At the r2SCAN meta-GGA level, Nd2Zn5Ge4 [Amm2] shows a mean atomic volume of 19 Å³ per atom.

At the vdW-DF3-opt2 level, PaTe3 [P21/m] shows a mean atomic volume of 32 Å³ per atom.

According to r2SCAN meta-GGA, Pt2TaO6 [P42/mnm] has a mean atomic volume of 11 Å³ per atom.

At the r2SCAN meta-GGA level, BeGe4O9 [P21/m] shows a mean atomic volume of 9 Å³ per atom.

According to r2SCAN meta-GGA, Ba3Al6Ge2O16 [P1] has a mean atomic volume of 15 Å³ per atom.

According to r2SCAN+rVV10, NaNbSiO5 [P21/c] has a mean atomic volume of 12 Å³ per atom.

At the HSE06 hybrid DFT level, BeAsP [P41212] shows a mean atomic volume of 18 Å³ per atom.

According to HSE06 hybrid DFT, Sb12SiO20 [I23] has a mean atomic volume of 15 Å³ per atom.

At the r2SCAN meta-GGA level, MgCdInAsSe2 [P3m1] shows a mean atomic volume of 28 Å³ per atom.

According to r2SCAN meta-GGA, MgMnNiAl [F-43m] has a mean atomic volume of 14 Å³ per atom.

At the HSE06 hybrid DFT level, LiLuO2 [I41/amd] shows a mean atomic volume of 12 Å³ per atom.

At the r2SCAN+D4 level, AlBr [Cmcm] shows a mean atomic volume of 31 Å³ per atom.

According to r2SCAN+rVV10, BiSb3Te6 [R-3m] has a mean atomic volume of 33 Å³ per atom.

According to r2SCANh, K3NaLuTaO6 [C2] has a mean atomic volume of 14 Å³ per atom.

According to r2SCAN meta-GGA, Ag3AsSe4 [I-42m] has a mean atomic volume of 26 Å³ per atom.

According to r2SCAN+U, Fe12O13 [P-1] has a mean atomic volume of 10 Å³ per atom.

According to r2SCAN meta-GGA, LiAu2Sn [Fm-3m] has a mean atomic volume of 18 Å³ per atom.

According to r2SCAN meta-GGA, Ag4Cd4Ga3AlTe6Se6 [P1] has a mean atomic volume of 29 Å³ per atom.

According to r2SCAN meta-GGA, V3Mo7Se18 [R-3m] has a mean atomic volume of 21 Å³ per atom.

At the r2SCAN+rVV10 level, Ge4Re3Te3 [Im-3m] shows a mean atomic volume of 19 Å³ per atom.

At the r2SCAN meta-GGA level, B2AsP [Pmn21] shows a mean atomic volume of 13 Å³ per atom.

According to r2SCAN+U, Pt2TiO4 [I41/amd] has a mean atomic volume of 14 Å³ per atom.

At the r2SCAN meta-GGA level, Rb6PtGe2O2S6 [P-1] shows a mean atomic volume of 28 Å³ per atom.

According to r2SCAN+rVV10, MoPt3Sb12 [R-3] has a mean atomic volume of 26 Å³ per atom.

At the r2SCAN meta-GGA level, MoAl2 [P6222] shows a mean atomic volume of 15 Å³ per atom.

According to r2SCAN meta-GGA, Ta2CAs [P63/mmc] has a mean atomic volume of 14 Å³ per atom.

According to r2SCAN meta-GGA, MgCo3Ge2 [P6/mmm] has a mean atomic volume of 14 Å³ per atom.

According to r2SCAN+rVV10, In5Se2S4 [R-3m] has a mean atomic volume of 24 Å³ per atom.

According to r2SCAN meta-GGA, HgBeSe2 [I-42d] has a mean atomic volume of 22 Å³ per atom.

At the r2SCAN+rVV10 level, CrMoSe4 [Pm] shows a mean atomic volume of 20 Å³ per atom.

According to r2SCAN+U, Cs3NiO3 [P-1] has a mean atomic volume of 25 Å³ per atom.

At the r2SCAN+rVV10 level, GaSi3Se [P-3m1] shows a mean atomic volume of 22 Å³ per atom.